DFT results

compound & space group & method & mean atomic volume [Å^3/atom] \\
\hline
Co$_{13}$Ir$_{4}$B$_{2}$ & Cmmm & r2SCAN meta-GGA & 11.3 \\